## trigonal CsYBiH in P3m1, same cell size and shape as CsInBiH
r2SCAN+D3(BJ)-ATM results
remark: without LO-TO splitting
top zone-centre optical mode: 1324 cm⁻¹